{"compound": "HfCoNiSi2", "space_group": "I-4m2", "system": "Pd substituting for Co, 1 in 5", "method": "DFT-PBE", "remark": "doubtful", "net spin magnetisation per cell [μB]": 2.818}
{"compound": "BiSbSeTe2", "system": "neutral bismuth-on-selenium antisite in a sheet, 20-atom cell", "method": "DFT-PBEsol", "remark": "doubtful", "net spin magnetisation per cell [μB]": 0.326, "highest spin magnetic moment among all atomic sites [μB]": 0.082}
{"compound": "Bi2Sb2SeTe5", "system": "tin substituting for antimony in a sheet, 1 in 4", "method": "r2SCAN+rVV10", "remark": "doubtful: the moment doesn't fit the electron count, so bands are partly filled on this k-mesh", "net spin magnetisation per cell [μB]": 0.780, "highest spin magnetic moment among all atomic sites [μB]": 0.126}
{"compound": "NaLiGe2Si2N6", "space_group": "Cm, no. 8", "system": "carbon substituting for nitrogen (next to 2 Ge), 8.33% C", "method": "PBE+D3", "net spin magnetisation per cell [μB]": 1, "highest spin magnetic moment among all atomic sites [μB]": 0.726}
{"compound": "GaAlAs2", "space_group": "P3m1", "system": "neutral Al-on-As antisite (site 5 of 6), 36-atom cell", "method": "DFT-PBEsol", "remark": "doubtful", "net spin magnetisation per cell [μB]": 0.122, "highest spin magnetic moment among all atomic sites [μB]": 0.010}
{"compound": "ilmenite-type potassium metaantimonate", "system": "tin substituting for antimony, 1 in 8", "method": "DFT-PBE", "net spin magnetisation per cell [μB]": 1, "highest spin magnetic moment among all atomic sites [μB]": 0.116}
{"compound": "RbCuHfN2", "space_group": "P-4m2, no. 115", "system": "palladium substituting for copper, 1 in 6", "method": "DFT-PBE", "net spin magnetisation per cell [μB]": 0.930, "highest spin magnetic moment among all atomic sites [μB]": 0.276}
{"compound": "LuScSi2O7", "space_group": "C2, no. 5", "system": "gallium substituting for silicon, 1 in 8", "method": "DFT-PBEsol", "net spin magnetisation per cell [μB]": 1, "highest spin magnetic moment among all atomic sites [μB]": 0.236}
{"compound": "rhombohedral bismuth iron oxide", "space_group": "R3c, no. 161", "system": "manganese substituting for iron, 1 in 6", "method": "DFT-PBEsol", "net spin magnetisation per cell [μB]": 1, "highest spin magnetic moment among all atomic sites [μB]": 3.389}
{"compound": "PbFCl-type SrFCl", "system": "tellurium substituting for chlorine, 1 in 8", "method": "DFT-PBEsol", "net spin magnetisation per cell [μB]": 1, "highest spin magnetic moment among all atomic sites [μB]": 0.324}
{"compound": "LiScS2", "space_group": "R-3m, no. 166", "system": "phosphorus substituting for sulfur, 1 in 26", "method": "DFT-PBEsol", "remark": "doubtful: the moment doesn't fit the electron count, so bands are partly filled on this k-mesh", "net spin magnetisation per cell [μB]": 0.819, "highest spin magnetic moment among all atomic sites [μB]": 0.182}
{"compound": "double perovskite tricalcium tungstate", "system": "chlorine substituting for oxygen (site 3 of 3), 4.17% Cl", "method": "DFT-PBEsol", "remark": "doubtful", "net spin magnetisation per cell [μB]": 0.475, "highest spin magnetic moment among all atomic sites [μB]": 0.119}
{"compound": "alpha-trigermanium tetranitride", "system": "neutral vacant nitrogen site (site 2 of 4), 28-atom cell", "method": "DFT-PBEsol", "remark": "doubtful: the moment doesn't fit the electron count, so bands are partly filled on this k-mesh", "net spin magnetisation per cell [μB]": 0.547, "highest spin magnetic moment among all atomic sites [μB]": 0.044}
{"compound": "Ge3SiO8", "space_group": "C2/m", "system": "Bi substituting for Ge (site 2 of 2), 11.1% Bi", "method": "DFT-PBEsol", "remark": "doubtful", "net spin magnetisation per cell [μB]": 0.925, "highest spin magnetic moment among all atomic sites [μB]": 0.221}
{"compound": "CsNbWO6", "space_group": "Imma, no. 74", "system": "neutral vacant cesium site, 36-atom cell", "method": "DFT (r2SCAN)", "net spin magnetisation per cell [μB]": 0.999, "highest spin magnetic moment among all atomic sites [μB]": 0.161}
{"compound": "Ba2Sr2MoRuO8", "space_group": "C2, no. 5", "system": "yttrium substituting for strontium (site 1 of 2), 1 in 6", "method": "AM05", "net spin magnetisation per cell [μB]": 1.001, "highest spin magnetic moment among all atomic sites [μB]": 0.455}